gas-phase association complex of CH3CH2OH and cyclo-(OSiH2OSiH2OSiH2OSiH2) preceding formation of CH3CH2OSiH2OSiH2OSiH2OSiH2OH, singlet; second reactant: a molecular model of a siloxane ring of four Si; surface modeled: silica; ωB97X-D3(BJ); d(H–O) for the bond broken by the reaction 0.96 Å; Mayer bond order for the hydrogen–oxygen bond that undergoes cleavage in the reaction 0.96; d(Si–O) for the bond broken by the reaction 1.63 Å; Mayer bond order for the silicon–oxygen bond that undergoes cleavage in the reaction 1.11; d(H–O) for the bond formed by the reaction 2.66 Å; Mayer bond order of the new H–O bond made by the reaction 0.00